Computed values

gallium monophosphide (P63mc), IDB* configuration of the (11-20) inversion domain boundary by r2SCAN (remark: not checked against measurements) -> planar fault energy 297 mJ/m²